DFT results

time-dependent r²SCAN predicts that cubic Cr4InS8 (F-43m) has a main EELS peak energy (TDDFT) of 21.2 eV.